* orthorhombic Cs3NbO4 (space group Imm2, orthorhombic): HSE06 computed band gap Eg 4.78 eV
* triclinic Cs2H2SSe (space group P-1, triclinic): revPBE0 computed band gap Eg 4.82 eV